## monoclinic ordered In1.75Ga0.25O3 (C2/c, no. 15), substitutional silicon impurity at the gallium site, under the most favorable growth conditions for the defect
r2SCAN with HSE06 band edges results
defect formation energy E^f for a mid-gap Fermi level: -0.41 eV

## zinc-blende AsGa, interstitial ruthenium diffusion, q=0, unpaired electrons: 2
r²SCAN results
remark: The search reached its limit of time before it had tried every likely hop, so a lower path is likelier than usual
energy barrier for migration in three dimensions: 0.88 eV